Simulation summary

At the r²SCAN level, AlGaY [#187] shows a net magnetic moment μ of 0.0 μ_B/atom. At the r²SCAN level, Sr4HfRu3O12 [P21/c] shows a net magnetic moment μ of 0.3 μ_B/atom. At the PBE level, K3Cu2AuTe3 [P63/mmc] shows a net magnetic moment μ of 0.0 μ_B/atom. At the r2SCAN+rVV10 level, Al4BiSe5 [#38] shows a net magnetic moment μ of 0.0 μ_B/atom. According to PBE, YbLuAu2 [Fm-3m] has a net magnetic moment μ of 0.0 μ_B/atom. At the PBE level, B2IrOsY [#43] shows a net magnetic moment μ of 0.0 μ_B/atom. According to r2SCAN+rVV10, Br3FeTl [#62] has a net magnetic moment μ of 0.0 μ_B/atom. According to r²SCAN, MgO5Ta3 [#2] has a net magnetic moment μ of 0.0 μ_B/atom. According to r2SCAN+D4, Bi4Se3S3 [Pmc21] has a net magnetic moment μ of 0.0 μ_B/atom. At the r²SCAN level, Au2Sc2Tl [#127] shows a net magnetic moment μ of 0.0 μ_B/atom. At the HSE06 level, aluminum monophosphide (AlP) [#136] shows a net magnetic moment μ of 0.0 μ_B/atom. At the r²SCAN level, TlAg3O3 [P63/m] shows a net magnetic moment μ of 0.0 μ_B/atom. According to r²SCAN, B2CaNi2Rh [#191] has a net magnetic moment μ of 0.0 μ_B/atom. At the r²SCAN level, Zr4N3 [I4/mmm] shows a net magnetic moment μ of 0.0 μ_B/atom. According to PBE, GdRhSi [P-6m2] has a net magnetic moment μ of 0.0 μ_B/atom. According to r²SCAN, H2LaNRu [#123] has a net magnetic moment μ of 0.0 μ_B/atom. At the r2SCAN+rVV10 level, CsAgFe2Te4 [P2] shows a net magnetic moment μ of 0.0 μ_B/atom. According to r²SCAN, kieserite-type MgSeO4·H2O [C2/c] has a net magnetic moment μ of 0.0 μ_B/atom. At the HSE06 level, O20Ra7Sr3 [#47] shows a net magnetic moment μ of 0.0 μ_B/atom. At the r²SCAN level, FeNa4Ni3O8 [#12] shows a net magnetic moment μ of 0.0 μ_B/atom. According to PBE, HfNiP [Pnma] has a net magnetic moment μ of 0.0 μ_B/atom. At the r²SCAN level, CoGe2Y [#63] shows a net magnetic moment μ of 0.0 μ_B/atom. According to r²SCAN, B2Re5W [#38] has a net magnetic moment μ of 0.0 μ_B/atom. According to r2SCAN+rVV10, gallium orthotantalate (GaTaO4) [#18] has a net magnetic moment μ of 0.0 μ_B/atom. According to r²SCAN, RhIn3 [P42/mnm] has a net magnetic moment μ of 0.0 μ_B/atom. At the r²SCAN level, O6ReSr2Tc [#87] shows a net magnetic moment μ of 0.0 μ_B/atom. At the r²SCAN level, C4Ta2UW [#194] (remark: the magnetic order is undecided) shows a net magnetic moment μ of 0.0 μ_B/atom. According to r2SCAN+rVV10, Ba2BrInO3 [#129] has a net magnetic moment μ of 0.0 μ_B/atom. According to r²SCAN, Li2NiO4V [#8] has a net magnetic moment μ of 0.0 μ_B/atom. At the r²SCAN level, MnNi7H2 [Fm-3m] shows a net magnetic moment μ of 0.8 μ_B/atom. According to HSE06, As5LiO12 [#11] has a net magnetic moment μ of 0.0 μ_B/atom. According to r2SCAN+U, Sr5Co2Fe2O11 [C2/m] has a net magnetic moment μ of 0.0 μ_B/atom.